Calculated properties

Zr4NbC4 (zirconium niobium carbide), slab model of the (001) surface, slab thickness of about 9 Å, indexed in the ordered cell, C atoms nearest the surface replaced with B; HSEsol; calculated Eg 0.00 eV
TiNb2Ge6 (space group C222); optB88-vdW; average DOS within approximately ±0.4 eV of the Fermi level 0.336 states/eV per atom
Co4GaAl3 (space group Pmmm), neutral Al vacancy (site 1 of 2), 32-atom cell; GGA-PBEsol; average DOS within approximately ±0.4 eV of the Fermi level 0.444 states/eV per atom
Sc6As2S (space group C2/m), (010) surface, 3.7 Å film; HSE; calculated Eg 0.00 eV
SnSiGe2 (space group Imm2, No. 44), (110)-oriented surface, 11.8 Å layer with hydrogen surface passivation; GGA-PBEsol; E_vac − E_CBM 3.58 eV
Fr5HF4 (space group I4/m, No. 87), (001)-oriented surface, film 6.1 angstroms in thickness; GGA-PBEsol; VBM depth below vacuum 3.27 eV
TiPd2Sn, (100) film, about 8 Å thick ({110} on the underlying tetragonal axes); HSE; calculated Eg 0.00 eV
Ti2TaRh3 intermetallic (space group P4/mmm, No. 123), (110)-oriented surface, film 4.1 angstroms in thickness; r²SCAN; ⟨dNN⟩ 2.576 Å; separation of the film's two opposite outermost atomic planes 2.198 Å; minimum distance between any two atoms 2.529 Å